Calculated properties

According to HSE12s, tetragonal ordered W1.5Mo0.5Ru [P4/mmm] has a DOS within ~0.2 eV of EF of 0.733 states/eV per atom.

According to r2SCAN+SOC, Mg3Pt2ZnGa3 [P-62m] has a DOS within ~0.2 eV of EF of 0.266 states/eV per atom.

At the DFT-PBEsol level, TaRu2In [Fm-3m] shows a DOS within ~0.2 eV of EF of 0.163 states/eV per atom, an average vF of 2.765 10⁵ m/s, a Hill-averaged shear modulus GH of 116.4 GPa, a Hill Young's modulus EH of 301.5 GPa, a C11 of 385.4 GPa and a C12 of 175.2 GPa.

At the HISS level, tetragonal Sc2NiPd [P4/mmm] (remark: doubtful) shows a DOS within ~0.2 eV of EF of 0.454 states/eV per atom.